Simulation summary

Calculations on Au substituting for Pd in Zr2PdAl3 (P63/mmc) (1 in 6) with WC yield a D(E) averaged from about 0.4 eV below to about 0.4 eV above EF of 0.843 states/eV per atom.
Calculations on RuAgSn4 (Fmmm) with PBEsol yield a D(E) averaged from about 0.4 eV below to about 0.4 eV above EF of 0.378 states/eV per atom.